{"compound": "Ce2LaRb3S6", "space_group": "C2/m, No. 12", "method": "r2SCAN+rVV10", "net spin moment [μB per atom]": 0.2}
{"compound": "Au2Sb", "space_group": "Cmcm, No. 63", "method": "r2SCAN", "optical absorption per unit volume of a small spherical particle in water between 400 and 700 nm [μm²/μm³]": 9.5, "optical absorption per unit volume of a small spherical particle in water between 700 and 1350 nm [μm²/μm³]": 2.0}